{"compound": "amorphous SiO2 with 4.1 OH per nm², carrying the product of O-H* + RuCp2 → O-Ru(C5H5)* + CpH", "system": "H2 adsorbed, 1.45 nm² cell", "method": "HSE06-D3(BJ)//r2SCAN+rVV10", "remark": "not checked against measurements; one patch of a glass that a learned potential made; the precursor's own reaction is doubtful; the slab has a lower form", "molecular adsorption energy (negative if bound) [eV]": -0.38}